Simulation summary

| crystal | space group | system | theory | result |
|---|---|---|---|---|
| Ta2Si | I4/mcm, No. 140 | Er(Ta), site fraction 1/16 | HSE06 | electronic DOS in a window of about ±0.4 eV centered on the Fermi energy 0.444 states/eV per atom; spin polarization near E_F 0.32 %; cell spin magnetic moment 3.094 μ_B; maximum atom-resolved spin moment 3.030 μ_B |
| KCaCl3 | Cmcm, No. 63 | Bi(Ca), site fraction 1/6 | DD-r2SCANH | calculated highest occupied to lowest unoccupied eigenvalue gap 3.917 eV; cell spin magnetic moment 1 μ_B; maximum atom-resolved spin moment 0.464 μ_B |
| HCdOF | - | (010) film, with a thickness of about 11 Å, orientation given in the ordered crystal's own axes | r²SCAN | ionization energy 7.21 eV |
| Sr3Al2Hf3O12 | R3, No. 146 | neutral Hf(Al) (site 2 of 2), 40-atom supercell | PBEsol | calculated largest gap near E_F 4.116 eV; calculated highest occupied to lowest unoccupied eigenvalue gap 0.000 eV |